Computed values

Calculations on wurtzite BeO in P63mc, #186 (P = 6 GPa) with PW91 yield a hole mass (harmonic mean over directions) of 1.051 m_e.